| Compound | Symmetry | Method | Result |
|---|---|---|---|
| Mg3NiGa3 | C2/m | DFT-r2SCAN | formation enthalpy -0.23 eV atom⁻¹ |
| SrZn2As2 | P-3m1 | DFT-HSE06 | computed band gap 1.15 eV |